formula & case & functional & remark & BE(I 3d5/2) relative to the Fermi edge with single-line experimental calibration [eV] \\
\hline
pristine Cu(111) & I atom (bonded to 3 Cu of the surface) of reacted SiH2I2 (split into H2ISi (on Cu) and I (on Cu)), adsorbate coverage of 1.14 per nm² & PBEsol ΔSCF on r2SCAN+rVV10 geometries & its lab check passed, but had no case like this; other products may be lower & 619.45 \\